With GGA-PBEsol, we obtain for the band of the Si-H stretch of SiH bonded to three Si (one mode per cell) at the reacting site after the step Si2H6(g) → Si2H5* + H* (at the two atoms of one dimer (bare Si and bare Si)) on bare Si(001)-2×1 (2.4 nm² cell) (remark: not checked against measurements; the product may have lower forms; rough, from few k-points) an I_IR per cell (in-plane, x + y) of 9.1 km/mol. With GGA-PBEsol, we obtain for the band of the symmetric N-C stretch of CH3 bonded to N (mixed with the rock of CH3 bonded to N; one mode per cell) at the reacting site after the step O-H* + Mo(NtBu)2(NMe2)2 → O-Mo(NtBu)2(NMe2)* + HNMe2 on α-cristobalite SiO₂(101) surface with 4.9 single silanol groups per nm² (1.6 nm² cell) (remark: not checked against measurements; the product may have lower forms) an infrared intensity per cell for polarization perpendicular to the surface of 27 km/mol. With GGA-PBEsol, we obtain for the band of the bend of NH bonded to three Al (the higher in wavenumber of 2 such; 2 modes per cell) at the reacting site before the step N-H* + SiMe3(NMe2) → N-SiMe3* + HNMe2 on (NH₂ + H)/AlN(10-10) at full coverage (one NH₂ atop each surface Al, one H atop each surface N) (0.9 nm² cell) (remark: not checked against measurements) an infrared intensity per cell for polarization perpendicular to the surface of 0.1 km/mol. Calculations on the band of the N-H stretch of hydrogen-bonded NH bonded to two Si (2 modes per cell) at the reacting site after the step N-H* + SiMe2(NMe2)2 → N-SiMe(NMe2)2* + CH4 on β-Si₃N₄(0001) (NH₂: 6.0 nm⁻², NH: 6.0 nm⁻²) (1.5 nm² cell) with GGA-PBEsol (remark: not checked against measurements; the product may have lower forms; rough, from few k-points) yield an I_IR per cell (in-plane, x + y) of 1400 km/mol.